DFT results

- amorphous InGaZnO4 with a low mass density of 5.24 g cm⁻³, In atom (neighbours O at 2.03, 2.09, 2.14, 2.19 and 2.34 Å; H at 2.29 Å; nearest metal Ga at 2.99 Å; 2.29 Å from the defect) at interstitial H (charge 0; as H on metal; nearest metals In at 2.3 Å, Ga at 3.1 Å, In at 3.1 Å, Zn at 3.2 Å and In at 3.2 Å): LAK on r2SCAN geometries (remark: a learned potential made the glass; the isotropic part lacks core polarization; this form is never the stable one in HSE06) a_iso(¹¹⁵In) -257 MHz, smallest-magnitude principal value of the ¹¹⁵In hyperfine tensor -236 MHz, principal hyperfine parameter A_ii of ¹¹⁵In (second largest in magnitude) -266 MHz, ¹¹⁵In hyperfine coupling tensor principal component (largest in magnitude) -267 MHz